DFT results

PBEsol run on YZnAsO [P4/nmm, tetragonal] finished: bulk modulus = 83 GPa
PBEsol run on MgZrCoIn [F4̄3m, cubic] finished: bulk modulus = 115 GPa
r2SCAN run on ZrNi₇ [P6̄m2, hexagonal], lattice parameters set to NbNi₇ values finished: bulk modulus = 231 GPa
r2SCAN run on Sc₂ZrIn [P4/mmm, tetragonal] finished: bulk modulus = 76 GPa
r2SCAN run on Sr₂CdSeO₆ [Fm3̄m, cubic] finished: bulk modulus = 140 GPa
r2SCAN run on Ga2Al2As3Sb [P3m1] finished: bulk modulus = 68 GPa
SevenNet-0 (machine-learned potential) run on SrCaPt₂O₆ [C2/m, monoclinic] finished: bulk modulus = 139 GPa
SevenNet-0 (machine-learned potential) run on Hf₄MgN₂Se [P6̄m2, hexagonal] finished: bulk modulus = 117 GPa
r2SCAN run on SrCd₃Ga₂ [P6/mmm, hexagonal], lattice parameters set to SrAg₃Ga₂ values finished: bulk modulus = 89 GPa
SevenNet-l3i5 (machine-learned potential) run on ScAl₆BAs₈ [P3m1, trigonal] finished: bulk modulus = 67 GPa
PET-OMat-S (machine-learned potential) run on SnCdTeSe [P4/mmm, tetragonal] finished: bulk modulus = 44 GPa
PBEsol run on KBiSTe [R3m] finished: bulk modulus = 33 GPa
PET-MAD-S 1.6 (machine-learned potential) run on In2PSb [Pmc21] finished: bulk modulus = 52 GPa
PET-OMat-S (machine-learned potential) run on Mo₃Au₅ [Pmm2, orthorhombic] finished: bulk modulus = 151 GPa
optB86b-vdW run on Sc₂RuPd [Fm3̄m, cubic] finished: bulk modulus = 140 GPa
r2SCAN run on Ta₅W₂ [C2/m, monoclinic] finished: bulk modulus = 229 GPa
HSE06 run on Ta7Co [Im-3m] finished: bulk modulus = 205 GPa
PBEsol run on VCoGe [P6₃mc, hexagonal] finished: bulk modulus = 181 GPa
HSE06 run on MnAl6Ge2 [P-62m] finished: bulk modulus = 100 GPa
MACE-MPA-0 (machine-learned potential) run on Ni₂W₂Si₃Ge [P4mm, tetragonal] (remark: doubtful: the cell is unstable against strain in DFT) finished: bulk modulus = 202 GPa
PBEsol run on K2ZrF6 [P-62m], on the lattice of K2UF6 finished: bulk modulus = 31 GPa
PBEsol run on MnZn3Te2Se2 [Cmm2] (remark: not the ground state) finished: bulk modulus = 32 GPa
EAM (force field) run on Fe7Co2Al3 [Cm] finished: bulk modulus = 142 GPa
PET-MAD-S 1.6 (machine-learned potential) run on Y4Ag3Cd [P4/mmm] finished: bulk modulus = 65 GPa
PET-OMat-S (machine-learned potential) run on NbIrSi [F4̄3m, cubic] finished: bulk modulus = 205 GPa
PET-MAD-S 1.6 (machine-learned potential) run on Y3Ru2In [P4/mmm] finished: bulk modulus = 86 GPa
PET-OMat-S (machine-learned potential) run on V₇Ge [I4/mmm, tetragonal] finished: bulk modulus = 172 GPa
MACE-MPA-0 (machine-learned potential) run on RbKH2I4 [I4] finished: bulk modulus = 9 GPa
MACE-MPA-0 (machine-learned potential) run on CoPd₄Ni₈ [C2/m, monoclinic] finished: bulk modulus = 189 GPa
PBEsol run on Mg₄ZnTe₅ [R3m, rhombohedral] finished: bulk modulus = 39 GPa
PBEsol run on Sc₂Sn₂O₇ [C2/m, monoclinic] finished: bulk modulus = 116 GPa
SevenNet-l3i5 (machine-learned potential) run on WNiAl [Cmmm, orthorhombic] (remark: doubtful: it relaxed to a cell whose proportions differ from the given one's by over 8%) finished: bulk modulus = 188 GPa